DFT results

PBEsol (partly with r2SCAN force constants) + T-matrix and Boltzmann transport run on 4H-SiC (P6_3mc), platinum-for-silicon substitution, 4H, Si(h) site, charge state -1, 3 unpaired electrons, free-carrier scattering neglected, defect concentration 1×10²⁰ cm⁻³ (remark: the same calculation in r2SCAN missed its lab check on dopants that give free carriers; the defect's scattering is probably a little low; leaves out scattering by the defect's spin or reorientation; from a small supercell, whose images affect the defect strongly) finished: mean phonon-defect scattering rate (2 THz) = 11 ns⁻¹, mean phonon-defect scattering rate (3 THz) = 1000 ns⁻¹, mean phonon-defect scattering rate (4 THz) = 76 ns⁻¹, mean phonon-defect scattering rate (6 THz) = 43 ns⁻¹, mean phonon-defect scattering rate (8 THz) = 92 ns⁻¹, mean phonon-defect scattering rate (12 THz) = 100 ns⁻¹
HSE06 (partly with r2SCAN force constants) + T-matrix and Boltzmann transport run on diamond-cubic Ge (Fd-3m), S on Ge's site, neutral, 1e20 defects/cm³ (remark: the same calculation in r2SCAN missed its lab check; rough, as its electronic state depends on the k-points; the force constants are rough) finished: mean phonon-defect scattering rate (0.5 THz) = 0.20 ns⁻¹, mean phonon-defect scattering rate (1 THz) = 4.1 ns⁻¹, mean phonon-defect scattering rate (1.5 THz) = 35 ns⁻¹, mean phonon-defect scattering rate (2 THz) = 89 ns⁻¹, mean phonon-defect scattering rate (3 THz) = 38 ns⁻¹, mean phonon-defect scattering rate (4 THz) = 24 ns⁻¹
PBEsol (partly with r2SCAN force constants) + T-matrix and Boltzmann transport run on rutile SnO2 (P4_2/mnm), hafnium-for-tin substitution, neutral charge state, defect density 1×10²⁰ cm⁻³ (remark: the same calculation in r2SCAN missed its lab check) finished: mean phonon-defect scattering rate (1.5 THz) = 0.86 ns⁻¹, mean phonon-defect scattering rate (2 THz) = 17 ns⁻¹, mean phonon-defect scattering rate (3 THz) = 41 ns⁻¹, mean phonon-defect scattering rate (4 THz) = 28 ns⁻¹, mean phonon-defect scattering rate (6 THz) = 16 ns⁻¹, mean phonon-defect scattering rate (8 THz) = 37 ns⁻¹
r2SCAN + T-matrix and Boltzmann transport run on zincite (ZnO), fluorine-for-oxygen substitution, q = +1, defect density 1×10²⁰ cm⁻³, without phonon-carrier scattering (remark: this method missed its lab check on dopants that give free carriers; the defect's scattering is probably a little low) finished: mean phonon-defect scattering rate (1.5 THz) = 0.60 ns⁻¹, mean phonon-defect scattering rate (2 THz) = 3.2 ns⁻¹, mean phonon-defect scattering rate (3 THz) = 32 ns⁻¹, mean phonon-defect scattering rate (4 THz) = 26 ns⁻¹
PBEsol (partly with r2SCAN force constants) + T-matrix and Boltzmann transport run on alpha-Ga2O3, titanium-for-gallium substitution, q = +1, defect density 1×10²⁰ cm⁻³, without phonon-carrier scattering (remark: the same calculation in r2SCAN missed its lab check on dopants that give free carriers; the defect's scattering is probably a little low) finished: mean phonon-defect scattering rate (1.5 THz) = 0.29 ns⁻¹, mean phonon-defect scattering rate (2 THz) = 1.1 ns⁻¹, mean phonon-defect scattering rate (3 THz) = 12 ns⁻¹, mean phonon-defect scattering rate (4 THz) = 34 ns⁻¹, mean phonon-defect scattering rate (6 THz) = 32 ns⁻¹, mean phonon-defect scattering rate (8 THz) = 87 ns⁻¹
PBEsol (partly with r2SCAN force constants) + T-matrix and Boltzmann transport run on cubic C (Fd-3m), substitutional indium, defect charge +1, spin moment 2 μB, concentration 1·10²⁰ cm⁻³, neglecting scattering by free electrons and holes (remark: the same calculation in r2SCAN missed its lab check on dopants that give free carriers; leaves out scattering by the defect's spin or reorientation; rough, as its spin state depends on the k-points) finished: mean phonon-defect scattering rate (4 THz) = 26 ns⁻¹, mean phonon-defect scattering rate (6 THz) = 590 ns⁻¹, mean phonon-defect scattering rate (8 THz) = 100 ns⁻¹, mean phonon-defect scattering rate (12 THz) = 210 ns⁻¹, mean phonon-defect scattering rate (16 THz) = 180 ns⁻¹, mean phonon-defect scattering rate (24 THz) = 140 ns⁻¹
r2SCAN + T-matrix and Boltzmann transport run on diamond cubic Si (Fd-3m), Pd on Si's site, neutral, 1e20 defects/cm³ (remark: this method missed its lab check; rough, as its electronic state depends on the k-points; rough, as an atom is too loosely held to be harmonic) finished: mean phonon-defect scattering rate (1 THz) = 450 ns⁻¹, mean phonon-defect scattering rate (1.5 THz) = 66 ns⁻¹, mean phonon-defect scattering rate (2 THz) = 81 ns⁻¹, mean phonon-defect scattering rate (3 THz) = 280 ns⁻¹, mean phonon-defect scattering rate (4 THz) = 150 ns⁻¹, mean phonon-defect scattering rate (6 THz) = 130 ns⁻¹
HSE06 (partly with r2SCAN force constants) + T-matrix and Boltzmann transport run on cubic BAs (F-43m), carbon-for-arsenic substitution, q = -1, defect density 1×10²⁰ cm⁻³, without phonon-carrier scattering (remark: the same calculation in r2SCAN missed its lab check on dopants that give free carriers; from a small supercell, whose images affect the defect strongly) finished: mean phonon-defect scattering rate (1.5 THz) = 0.14 ns⁻¹, mean phonon-defect scattering rate (2 THz) = 0.42 ns⁻¹, mean phonon-defect scattering rate (3 THz) = 2.0 ns⁻¹, mean phonon-defect scattering rate (4 THz) = 8.1 ns⁻¹, mean phonon-defect scattering rate (6 THz) = 46 ns⁻¹, mean phonon-defect scattering rate (8 THz) = 71 ns⁻¹
HSE06 (partly with r2SCAN force constants) + T-matrix and Boltzmann transport run on rock salt MgO, beryllium-for-magnesium substitution, neutral charge state, relaxed off-site Be, defect density 1e20 cm^-3 (remark: the same calculation in r2SCAN missed its lab check) finished: mean phonon-defect scattering rate (2 THz) = 0.51 ns⁻¹, mean phonon-defect scattering rate (3 THz) = 2.5 ns⁻¹, mean phonon-defect scattering rate (4 THz) = 8.1 ns⁻¹, mean phonon-defect scattering rate (6 THz) = 72 ns⁻¹, mean phonon-defect scattering rate (8 THz) = 100 ns⁻¹, mean phonon-defect scattering rate (12 THz) = 130 ns⁻¹
r2SCAN + T-matrix and Boltzmann transport run on zinc-blende GaP (F-43m), H on P's site, charge +2, H relaxed off the site, no free-carrier scattering, 1e20 defects/cm³ (remark: this method missed its lab check on dopants that give free carriers; the defect's scattering is probably a little low; rough, as an atom is too loosely held to be harmonic) finished: mean phonon-defect scattering rate (0.5 THz) = 0.17 ns⁻¹, mean phonon-defect scattering rate (1 THz) = 3.7 ns⁻¹, mean phonon-defect scattering rate (1.5 THz) = 37 ns⁻¹, mean phonon-defect scattering rate (2 THz) = 170 ns⁻¹, mean phonon-defect scattering rate (3 THz) = 91 ns⁻¹
r2SCAN + T-matrix and Boltzmann transport run on rhombohedral ZnInGaO4 (R3m), phosphorus-for-zinc substitution, ordered model, q = +3, n_def = 1×10²⁰ cm⁻³, without phonon-carrier scattering (remark: this method missed its lab check on dopants that give free carriers; the defect's scattering is probably a little low; the real, disordered material conducts heat much less well) finished: mean phonon-defect scattering rate (0.5 THz) = 0.15 ns⁻¹, mean phonon-defect scattering rate (1 THz) = 2.7 ns⁻¹, mean phonon-defect scattering rate (1.5 THz) = 19 ns⁻¹, mean phonon-defect scattering rate (2 THz) = 100 ns⁻¹, mean phonon-defect scattering rate (3 THz) = 110 ns⁻¹, mean phonon-defect scattering rate (4 THz) = 130 ns⁻¹
PBEsol (partly with r2SCAN force constants) + T-matrix and Boltzmann transport run on zinc blende BN, oxygen interstitial defect, neutral charge state, defect density 1×10²⁰ cm⁻³ (remark: the same calculation in r2SCAN missed its lab check; from a small supercell, whose images affect the defect strongly) finished: mean phonon-defect scattering rate (3 THz) = 0.42 ns⁻¹, mean phonon-defect scattering rate (4 THz) = 1.9 ns⁻¹, mean phonon-defect scattering rate (6 THz) = 85 ns⁻¹, mean phonon-defect scattering rate (8 THz) = 54 ns⁻¹, mean phonon-defect scattering rate (12 THz) = 87 ns⁻¹, mean phonon-defect scattering rate (16 THz) = 95 ns⁻¹
HSE06 (partly with r2SCAN force constants) + T-matrix and Boltzmann transport run on cubic InAs (F-43m), carbon-for-indium substitution, q = +1, defect density 1×10²⁰ cm⁻³, without phonon-carrier scattering (remark: the same calculation in r2SCAN missed its lab check on dopants that give free carriers; the defect's scattering is probably a little low; from a small supercell, whose images affect the defect strongly) finished: mean phonon-defect scattering rate (0.5 THz) = 0.089 ns⁻¹, mean phonon-defect scattering rate (1 THz) = 2.7 ns⁻¹, mean phonon-defect scattering rate (1.5 THz) = 31 ns⁻¹, mean phonon-defect scattering rate (2 THz) = 67 ns⁻¹
r2SCAN + T-matrix and Boltzmann transport run on monoclinic HfO2 (P2_1/c), calcium-for-hafnium substitution, q = -2, defect density 1×10²⁰ cm⁻³, without phonon-carrier scattering (remark: this method missed its lab check on dopants that give free carriers; the defect's scattering is probably a little low; the host's anharmonic force constants fit less well than usual) finished: mean phonon-defect scattering rate (1.5 THz) = 2.0 ns⁻¹, mean phonon-defect scattering rate (2 THz) = 5.7 ns⁻¹, mean phonon-defect scattering rate (3 THz) = 28 ns⁻¹, mean phonon-defect scattering rate (4 THz) = 65 ns⁻¹, mean phonon-defect scattering rate (6 THz) = 88 ns⁻¹, mean phonon-defect scattering rate (8 THz) = 91 ns⁻¹
HSE06 (partly with r2SCAN force constants) + T-matrix and Boltzmann transport run on zinc-blende AlP (F-43m), H on P's site, charge +2, H relaxed off the site, no free-carrier scattering, 1e20 defects/cm³ (remark: the same calculation in r2SCAN missed its lab check on dopants that give free carriers; the defect's scattering is probably a little low) finished: mean phonon-defect scattering rate (1 THz) = 0.52 ns⁻¹, mean phonon-defect scattering rate (1.5 THz) = 3.0 ns⁻¹, mean phonon-defect scattering rate (2 THz) = 12 ns⁻¹, mean phonon-defect scattering rate (3 THz) = 120 ns⁻¹, mean phonon-defect scattering rate (4 THz) = 140 ns⁻¹, mean phonon-defect scattering rate (6 THz) = 110 ns⁻¹
HSE06 (partly with r2SCAN force constants) + T-matrix and Boltzmann transport run on α-Al2O3, fluorine interstitial defect, q = -1, defect density 1×10²⁰ cm⁻³, without phonon-carrier scattering (remark: the same calculation in r2SCAN missed its lab check on dopants that give free carriers; the defect's scattering is probably a little low) finished: mean phonon-defect scattering rate (2 THz) = 0.59 ns⁻¹, mean phonon-defect scattering rate (3 THz) = 3.2 ns⁻¹, mean phonon-defect scattering rate (4 THz) = 13 ns⁻¹, mean phonon-defect scattering rate (6 THz) = 130 ns⁻¹, mean phonon-defect scattering rate (8 THz) = 110 ns⁻¹, mean phonon-defect scattering rate (12 THz) = 150 ns⁻¹
r2SCAN + T-matrix and Boltzmann transport run on zinc blende Ge0.5Si0.5, magnesium-for-germanium substitution, ordered model, q = -2, n_def = 1×10²⁰ cm⁻³, without phonon-carrier scattering (remark: this method missed its lab check on dopants that give free carriers; the change in the bonds probably reaches beyond the atoms calculated; the real, disordered material conducts heat much less well) finished: mean phonon-defect scattering rate (0.5 THz) = 0.031 ns⁻¹, mean phonon-defect scattering rate (1 THz) = 0.51 ns⁻¹, mean phonon-defect scattering rate (1.5 THz) = 3.0 ns⁻¹, mean phonon-defect scattering rate (2 THz) = 15 ns⁻¹, mean phonon-defect scattering rate (3 THz) = 110 ns⁻¹, mean phonon-defect scattering rate (4 THz) = 57 ns⁻¹
HSE06 (partly with r2SCAN force constants) + T-matrix and Boltzmann transport run on wurtzite AlN, carbon-for-aluminum substitution, q = +1, defect density 1×10²⁰ cm⁻³, without phonon-carrier scattering (remark: the same calculation in r2SCAN missed its lab check on dopants that give free carriers; the defect's scattering is probably a little low) finished: mean phonon-defect scattering rate (2 THz) = 0.082 ns⁻¹, mean phonon-defect scattering rate (3 THz) = 0.53 ns⁻¹, mean phonon-defect scattering rate (4 THz) = 2.2 ns⁻¹, mean phonon-defect scattering rate (6 THz) = 16 ns⁻¹, mean phonon-defect scattering rate (8 THz) = 72 ns⁻¹, mean phonon-defect scattering rate (12 THz) = 130 ns⁻¹
HSE06 (partly with r2SCAN force constants) + T-matrix and Boltzmann transport run on zinc-blende InP (F-43m), Ta on In's site, charge +2, no free-carrier scattering, 1e20 defects/cm³ (remark: the same calculation in r2SCAN missed its lab check on dopants that give free carriers; the defect's scattering is probably a little low; from a small supercell, whose images affect the defect strongly) finished: mean phonon-defect scattering rate (0.5 THz) = 0.065 ns⁻¹, mean phonon-defect scattering rate (1 THz) = 1.8 ns⁻¹, mean phonon-defect scattering rate (1.5 THz) = 22 ns⁻¹, mean phonon-defect scattering rate (2 THz) = 51 ns⁻¹, mean phonon-defect scattering rate (3 THz) = 33 ns⁻¹
HSE06 (partly with r2SCAN force constants) + T-matrix and Boltzmann transport run on cubic AlSb (F-43m), copper-for-aluminum substitution, q = -2, defect density 1×10²⁰ cm⁻³, without phonon-carrier scattering (remark: the same calculation in r2SCAN missed its lab check on dopants that give free carriers; the defect's scattering is probably a little low) finished: mean phonon-defect scattering rate (0.5 THz) = 0.025 ns⁻¹, mean phonon-defect scattering rate (1 THz) = 0.66 ns⁻¹, mean phonon-defect scattering rate (1.5 THz) = 17 ns⁻¹, mean phonon-defect scattering rate (2 THz) = 53 ns⁻¹, mean phonon-defect scattering rate (3 THz) = 40 ns⁻¹
HSE06 (partly with r2SCAN force constants) + T-matrix and Boltzmann transport run on wurtzite GaN, chromium-for-gallium substitution, defect charge +1, spin moment 2 μB, concentration 1·10²⁰ cm⁻³, neglecting scattering by free electrons and holes (remark: the same calculation in r2SCAN missed its lab check on dopants that give free carriers; the defect's scattering is probably a little low; leaves out scattering by the defect's spin or reorientation; the change in the bonds probably reaches beyond the atoms calculated; from a small supercell, whose images affect the defect strongly) finished: mean phonon-defect scattering rate (1 THz) = 0.0096 ns⁻¹, mean phonon-defect scattering rate (1.5 THz) = 0.053 ns⁻¹, mean phonon-defect scattering rate (2 THz) = 0.18 ns⁻¹, mean phonon-defect scattering rate (3 THz) = 1.0 ns⁻¹, mean phonon-defect scattering rate (4 THz) = 3.5 ns⁻¹, mean phonon-defect scattering rate (6 THz) = 20 ns⁻¹
HSE06 (partly with r2SCAN force constants) + T-matrix and Boltzmann transport run on β-Si3N4, arsenic-for-silicon substitution, q = +1, defect density 1×10²⁰ cm⁻³, without phonon-carrier scattering (remark: the same calculation in r2SCAN missed its lab check on dopants that give free carriers; the defect's scattering is probably a little low; this method makes the pure crystal's conductivity far too high) finished: mean phonon-defect scattering rate (2 THz) = 0.44 ns⁻¹, mean phonon-defect scattering rate (3 THz) = 4.0 ns⁻¹, mean phonon-defect scattering rate (4 THz) = 12 ns⁻¹, mean phonon-defect scattering rate (6 THz) = 100 ns⁻¹, mean phonon-defect scattering rate (8 THz) = 85 ns⁻¹, mean phonon-defect scattering rate (12 THz) = 78 ns⁻¹